DFT results

BLYP gives In₅Sr in P6/mmm, No. 191 (remark: doubtful: it includes the strain energy of another functional's geometry) a heat of formation of -0.19 eV per atom. GGA-PBEsol gives a neutral cesium monovacancy in B₃CsH₃ in Fm-3m, No. 225 (simulation box of 28 atoms) a theoretical max. energy gap near E_F of 4.091 eV and a theoretical ε(lowest unoccupied) − ε(highest occupied) of 0.000 eV. GGA-PBEsol predicts that a (001)-cut slab of Cu₂NiTi (approximately 10 Å in thickness, {001}-oriented in the parent tetragonal frame, cobalt in place of the outermost copper) has an average nearest-neighbor distance of 2.471 Å, a vertical distance between the top and bottom atoms of 8.883 Å and a substituent–host NN distance in the slab of 2.450 Å. MACE-MPA-0 (machine-learned potential) predicts that silver indium sulfide (AgInS₂) in Pna2₁, No. 33 has a heat of formation of -0.44 eV per atom. HISS gives AgCs₂CuO₄(010) in Amm2, No. 38 (5.2 Å thick) an E_vac − E_CBM of 1.16 eV. PBEsol+DMFT gives Cu2FeSiS4 in Pmn21 a highest long-lived on-site d-electron moment in the paramagnetic (PM) phase of 3.784 μB and a largest instantaneous d-shell magnetic moment of 3.822 μB. GGA-PBEsol predicts that the (11-20) surface of AuCrTe2 in R-3m (7.9 Å film) has an average DOS within approximately ±0.2 eV of the Fermi level of 0.174 states/eV per atom, a DOS spin polarization near E_F of 66.37 % and a maximum local spin moment of 3.264 μB. HSE06 hybrid DFT predicts that Cd₅HgSSe₅ in R3, No. 146 has a theoretical max. energy gap near E_F of 1.335 eV and a theoretical ε(lowest unoccupied) − ε(highest occupied) of 1.335 eV. GGA-PBEsol gives As₂CuY₂(11-20) in P6₃/mmc, No. 194 (6.1 Å thick) an E_vac − E_F of 3.58 eV. r2SCAN meta-GGA gives Zn substituting for N in PtN2 in Pa-3 (1 in 16) (remark: doubtful) a substitution energy of 4.73 eV. r2SCAN meta-GGA predicts that the (010) face of tantalum dioxide (TaO₂) in P2₁/c, No. 14 (9.6 Å thick) has a specific surface energy of 1.31 J/m^2. r2SCAN meta-GGA predicts that the (110) surface of TiRhCuSn in F-43m (6.6 Å film) has an E_vac − E_F of 4.50 eV. GGA-PBEsol predicts that a calcium dopant on an indium site (site 2 of 2) in indium antimonide-IV in Cmcm, No. 63 (8.33% Ca-doped) has a lattice parameter a of 5.993 Å, a length of lattice vector b of 6.259 Å, a lattice constant c of 17.51 Å, an average distance from the impurity site to the 8 nearest atoms of 3.213 Å and a change in average atomic volume of 1.451 %. BLYP gives a neutral palladium monovacancy in BaPdSn in P2₁3, No. 198 (simulation box of 24 atoms) an average DOS within approximately ±0.4 eV of the Fermi level of 0.436 states/eV per atom. r2SCAN meta-GGA gives AsIn₂S₂SbSn₂ in Pm, No. 6 an average volume per atom of 29.2 A^3/atom. DFT-LDA gives In substituting for Sn in SnGe2 in I41/amd (1 in 10) a substitution energy of 0.39 eV. HSE06 hybrid DFT predicts that BaIn₂Y(110) in P4/mmm, No. 123 (13.8 Å thick) has an average DOS within approximately ±0.2 eV of the Fermi level of 0.651 states/eV per atom. PBEsol+U gives 1T-Li₂NiO₂(0001) (4.9 Å thick) an E_vac − E_CBM of 0.64 eV. GGA-PBEsol gives La substituting for Y in YAu8Al2 in C2/m (1 in 4) an average DOS within approximately ±0.4 eV of the Fermi level of 0.289 states/eV per atom. HSE06 hybrid DFT gives Ce₃In₄LaPt₁₆ in P-43m, No. 215 (remark: doubtful: it includes the strain energy of another functional's geometry) a heat of formation of -0.96 eV per atom. PET-OMat-S (machine-learned potential) gives a neutral As-on-P antisite in La8As3P3N in R-3m (30-atom cell, from the pure elements) a formation enthalpy of 0.15 eV. BEEF-vdW gives In substituting for Al (next to 2 P and 2 Sb) in Ga6Al2P7Sb in P1 (1 in 4) (remark: doubtful: it includes the strain energy of another functional's geometry) a substitution energy of 0.96 eV. HSE06 hybrid DFT predicts that Ag2TeS3 in Cc has a mean Te–neighbor distance (3 nearest neighbors) of 2.361 Å. DFT-LDA gives a neutral Nb-on-Al antisite (next to 6 Al and 6 Nb) in TiNbAlN in P-6m2 (32-atom cell, from the pure elements) (remark: doubtful: it includes the strain energy of another functional's geometry) a formation enthalpy of 1.00 eV. optPBE-vdW gives Ir₃Y(100) in C2/m, No. 12 (8.6 Å thick) an E_vac − E_F of 4.59 eV. r²SCAN0 gives CdHg₂MgS₄ in I-42m, No. 121 a theoretical band gap of 2.59 eV. WC gives a neutral lanthanum monovacancy (site 2 of 2) in AlLa₅Se₈ in I-4, No. 82 (28-atom simulation cell, with respect to the elemental phases) (remark: doubtful: it includes the strain energy of another functional's geometry) a formation enthalpy of 3.49 eV. GGA-PBEsol predicts that neutral hydrogen in an interstitial position in Sc₂Te in I4/mmm, No. 139 (simulation box of 30 atoms) has an average DOS within approximately ±0.4 eV of the Fermi level of 0.871 states/eV per atom. HSE06 hybrid DFT gives Ta10Ge5Si in I422 a heat of formation of -0.53 eV per atom. AM05 predicts that a tungsten dopant on a titanium site in Al₆CuTi in P4/mmm, No. 123 (1/4 substitution) (remark: doubtful: it includes the strain energy of another functional's geometry) has a substitution energy of 1.38 eV. OFR2 predicts that Cd substituting for Mg in MgIr2In in Fm-3m (1 in 8) has an average DOS within approximately ±0.4 eV of the Fermi level of 0.349 states/eV per atom. HSEsol+SOC gives C₆NbSc₃Ta₂(010) in C2/m, No. 12 (9.5 Å thick) an average DOS within approximately ±0.2 eV of the Fermi level of 0.097 states/eV per atom.